Computed values

optB88-vdW run on Fe₉Ni₂Pt in P4/mmm, Ag_Fe center (next to 8 Fe), 1 out of 18 finished: density of states within about 0.4 eV of the Fermi energy = 1.358 states/eV per atom, electron spin polarization in an energy window around E_F = -14.18 %, maximum site-projected spin moment = 2.531 Bohr magnetons
HSE03 run on AlB2-type niobium diboride, Au_Nb center, 1 out of 8 finished: density of states within about 0.4 eV of the Fermi energy = 0.273 states/eV per atom
PBEsol run on AgMn₂Se₄Sn in I4̄2m, neutral V_Sn center, cell size N_atoms = 32 finished: density of states within about 0.4 eV of the Fermi energy = 0.163 states/eV per atom, net spin magnetization integrated over the cell = 0.000 Bohr magnetons, maximum site-projected spin moment = 3.961 Bohr magnetons
HSE06 run on RuB2 in Pmmn, Y substituting for Ru, 1 in 8 finished: density of states within about 0.4 eV of the Fermi energy = 0.197 states/eV per atom